At the r2SCAN meta-GGA level, an In atom (neighbours O at 2.12, 2.13, 2.14, 2.17 and 2.20 Å; nearest metal Zn at 3.12 Å; 5.33 Å from the defect) at an O vacancy (charge +1; the missing O was bonded to 1 Ga and 2 Zn; nearest metals Ga at 1.9 Å, Zn at 2.3 Å, Zn at 2.3 Å, Zn at 3.1 Å and In at 3.7 Å) in low-density amorphous InGaZnO4 (5.24 g/cm³) (remark: a learned potential made the glass; this form is never the stable one in HSE06) shows a s contribution to the local spin moment in the PAW sphere of 0.005 electrons, a p-projected spin density integrated over the atomic PAW sphere of 0.001 electrons and an on-site d spin population (PAW sphere) of 0.001 electrons.